The Mg_Si–B_Si complex in alpha-quartz silica (q = 0, point group C1) was studied in HSE06 at r2SCAN's lattice, where its average distance between the defect B atom and 3 neighboring O atoms equals 1.361 angstrom and its O-O bond distance at the defect site equals 1.316 angstrom.